The etch step (*O)3SiF + HCl(g) + H2O(g) → (*O)2SiClF + *OH + H2O(g) (HCl breaking the Si-O back bond, with H2O as the proton's relay) on OH-terminated SiO2(101) (α-cristobalite, single silanols, 4.9 OH nm⁻²) (1.63 nm² surface cell) was studied in HSE06-D3(BJ)//r2SCAN+rVV10 (remark: not checked against measurements; a better way to the gas may need less), where its desorption energy E_des of the volatile product equals 0.55 eV.